Simulation summary

r2SCAN run on Fe₄AsSe₇ in R3 finished: largest atomic magnetic moment = 1.57 μB, magnetization = 0.06 T, energy gain of the FM state over the most stable alternative spin configuration = 12 meV per magnetic atom
r2SCAN run on GaAlO₃ in R32 finished: heat of formation = -2.7 eV/atom